Calculated properties

At the PBEsol level, Ba₂CaAl (P4mm, #99) shows a D(E) averaged from about 0.2 eV below to about 0.2 eV above E_F of 1.222 states/eV per atom, an avg. Fermi velocity v_F of 2.753 10⁵ m/s, a shear modulus (VRH average) of 10.26 GPa, an E_Hill of 25.24 GPa, a c11 of 31.30 GPa and a c12 of 7.42 GPa.
At the MS-B86bl level, CoSb₂ (I4/mcm, #140) shows a D(E) averaged from about 0.2 eV below to about 0.2 eV above E_F of 0.840 states/eV per atom.